DFT results

When a Ga atom (bonded to 4 O; 3.15 Å from the defect) at interstitial H (charge +1; as a hydroxyl; nearest metals Zn at 2.5 Å, Zn at 2.5 Å, In at 2.6 Å, Zn at 2.7 Å and Ga at 3.1 Å) in InGaZnO4 in the amorphous state is calculated with DFT-r2SCAN (remark: such values missed their lab check; a learned potential made the glass; includes a lasting rearrangement of the glass), the gallium-71 quadrupolar coupling C_Q is 18.2 MHz and the EFG tensor asymmetry is 0.42.